Zr4Co2In5 (space group P2/m) by PBEsol -> formation energy -0.41 eV/atom
ReCaSr₂O₆ (space group P2₁/c) by r²SCAN, with independent particles -> imaginary part of the film's refractive index at 365 nm 0.42, 365 nm refractive index (RI) of the film 2.85
PrPd2O4 (space group I41/a) by r²SCAN -> shear modulus 42 GPa, E 116 GPa
B20 AlPt (space group P2₁3), (110) face by r²SCAN -> E_surf 1.90 J/m2
VZn₂BiO₆ (space group Pnma) by r²SCAN -> cell volume per atom 13.1 A^3/atom
SnCu₂Te₂S (space group Imm2) by PBEsol -> net magnetic moment μ 0.00 μ_B/atom
baddeleyite-type tantalum oxide nitride, (111̄) face by r²SCAN -> ionisation energy 6.54 eV
AgSbTe (space group Pnma) by HSE06 -> calculated band gap Eg 0.17 eV
Au₃Ge (space group I4/mmm) by r²SCAN -> formation energy 0.14 eV/atom
CaLaGa3OS6 (space group P21), (010) surface by r²SCAN+rVV10 (remark: may be polar) -> E_surf 0.88 J/m2
magnesium gallium sulfide (space group P3̄m1) by Boltzmann equation in r²SCAN+rVV10 -> relative coherence contribution to the lattice thermal conductivity at 300 K (BTE, r2SCAN) 0.76 %, κ_lat anisotropy (most conductive over least conductive direction) at T = 300 K in r2SCAN with a dispersion correction 9.19, r2SCAN BTE phonon thermal conductivity κph in the direction of poorest heat conduction at 300 K 2.74 W/(m K), mean relative phonon linewidth at 300 K (dispersion-corrected r2SCAN) 1.0 %, r2SCAN BTE lattice thermal conductivity at 300 K, averaged over x, y and z 17.72 W/(m K)
Heusler InTiNi₂, (110) face, spin polarization neglected by r²SCAN -> work function Φ 4.40 eV
HfTi2Ge (space group Cmcm) by r²SCAN -> cell volume per atom 17.7 A^3/atom
Cr₄GaSe₈ (space group F4̄3m) by r²SCAN -> attenuation length at a wavelength of 30.4 nm from time-dependent DFT 122.9 nm, attenuation length at a wavelength of 58.4 nm from time-dependent DFT 17.5 nm, reflectivity at 30.4 nm (TDDFT) 0.13 %, reflectivity at 58.4 nm (TDDFT) 9.1 %
Ti₅Ge₃ (space group P6₃/mcm) by r²SCAN, from the Fermi surface -> direction-averaged plasma frequency 2.41 eV
Zn₄Y₃Si₄ (space group Immm) by r²SCAN -> cell volume per atom 18.3 A^3/atom
Dy2Te4O11 (space group C2/c), (001) surface by r²SCAN -> E_surf 0.30 J/m2
La₂O (space group R3̄m) by r²SCAN+rVV10 (remark: the magnetic order is undecided) -> net magnetic moment μ 0.05 μ_B/atom
Bi3SbSe6 (space group P21/m) by AMSET without the carriers' screening of phonons (r²SCAN's bands fitted to HSE06's, with spin-orbit coupling) -> electron mobility at 600 K (AMSET) 16 cm²/Vs, (S²σ)_max (n-type, T = 600 K, AMSET) 4.5 μW/(cm K²), S (AMSET, ne = 10¹⁹ cm⁻³, T = 600 K) -328 μV K⁻¹, zT_max (n-type, 600 K, assumed κ_lat) 0.24, μe (AMSET, 600 K, second-best axis) 13 cm²/Vs, electron POP scattering rate at 600 K (undoped crystal) 194.6 per ps
MnLaCaSbO₆ (space group Pc) by r²SCAN -> shear modulus 64 GPa, E 167 GPa
GaFe₇ (space group I4/mmm) by r²SCAN+rVV10 -> ρ_calc 8.14 g/cc, signed distance to the hull of all other phases (positive above) 3 meV per atom, energy of cohesion 4.76 eV/atom, D(EF) 0.49 per eV per atom
Y₅Si₂Sb₂ (space group Cmce) by r²SCAN, from the Fermi surface -> direction-averaged plasma frequency 1.94 eV
Li2GeTe3 (space group Cmc21) by HSEsol -> net magnetic moment μ 0.00 μ_B/atom
ZnLi₃ (space group I4/mmm) by r²SCAN+rVV10 -> formation energy -0.06 eV/atom
MgZnO2 (space group I-42d) by DD-r²SCANH with spin-orbit coupling -> smallest vertical gap relative to the band gap Eg, both from DD-r2SCANH 0.00 eV
Ga₂SiTe (space group I4̄2d), gap: own, wavelength: 589, thickness: 500 by r²SCAN -> calculated offset of the absorption edge above Eg 0.41 eV, calculated Kane energy parameter of the lowest vertical band-to-band transition 0.00 eV, index of refraction at 589 nm 4.12, birefringence value (Δn) at λ = 589 nm 0.011
iron orthotantalate (space group P2/c), temperature: 300 by Boltzmann equation in r²SCAN -> mean relative phonon linewidth at 300 K (r2SCAN) 2.1 %, relative coherence contribution to the lattice thermal conductivity at 300 K (BTE, r2SCAN) 5.63 %
Ga₂ZnMg (space group Pnma) by r²SCAN -> minimum over directions of the r2SCAN phonon-limited resistivity ρ at 300 K 13.66 micro-ohm cm
Li4Cr5Ti3O16 (space group Cm) by r²SCAN+U -> percentage of the positive CTE contribution offset by negative-Grüneisen modes at 300 K (r2SCAN+U) 0.00 %, mean linear CTE at 300 K (r2SCAN+U, full QHA) 9.5 10⁻⁶/K
Al₂MgSiN₄ (space group Pmn2₁) by HSE06, on the structure from r²SCAN -> high-frequency dielectric constant (HSE06) 4.08
Zn₂Mn (space group I4₁/amd) by r²SCAN, with independent particles -> imaginary part of the film's refractive index at 248 nm 2.37, 248 nm refractive index (RI) of the film 1.85
Pb₉Cl₂O₈F₁₆ (space group R3̄), (101̄4) face by r²SCAN+rVV10 -> E_surf 0.41 J/m2